Task: estimate the GGA-PBE result for Be3 S2 Se2 Zn1 in R3m, no. 160 (remark: doubtful: it includes the strain energy of another functional's geometry).
Answer: heat of formation -0.74 eV atom⁻¹

Task: estimate the PET-OMat-S (machine-learned potential) result for N8 Si5 Zr1 in I-4, no. 82.
Answer: heat of formation -1.02 eV atom⁻¹

Q: What does GGA-PBE give for Li1 Nb1 O6 Sr3 in R-3c, no. 167?
A: The heat of formation is -2.76 eV atom⁻¹.

Q: What does SevenNet-0 (machine-learned potential) give for C1 Ti1 Zr2 in P6_3/mmc, no. 194?
A: The heat of formation is -0.38 eV atom⁻¹.

Q: What does LAK give for Hg1 Li4 Pb1 Rh2 in R3m, no. 160 (remark: doubtful: it includes the strain energy of another functional's geometry)?
A: The heat of formation is -0.16 eV atom⁻¹.

Q: What does vdW-DF-cx give for C4 Ta3 V1 in Pmmm, no. 47?
A: The heat of formation is -0.63 eV atom⁻¹.

Q: What does r²SCAN give for N1 Nb1 in P6_3mc, no. 186?
A: The heat of formation is -0.90 eV atom⁻¹.
In experiments on N1 Nb1 (phase not stated), the formation enthalpy is -237.7 kJ/mol (298 K).

Q: What does GGA-PBEsol give for Al1 As3 Ga2 in Cm, no. 8?
A: The heat of formation is -0.34 eV atom⁻¹.

Task: estimate the GGA-PBE result for Co3 Ge1 Pt1 Si3 in R3, no. 146.
Answer: heat of formation -0.41 eV atom⁻¹

Task: estimate the GGA-PBE result for B6 Fe3 Nd4 in R-3m, no. 166.
Answer: heat of formation -0.29 eV atom⁻¹

Task: estimate the GGA-PBE result for Ge1 In1 O7 Sc1 Si1 in C2, no. 5 (C2-ordered, unlike-pair fraction 0%).
Answer: heat of formation -2.39 eV atom⁻¹

Q: What does WC give for Ge1 Ni8 Si7 in Cm, no. 8 (remark: doubtful: it includes the strain energy of another functional's geometry)?
A: The heat of formation is -0.53 eV atom⁻¹.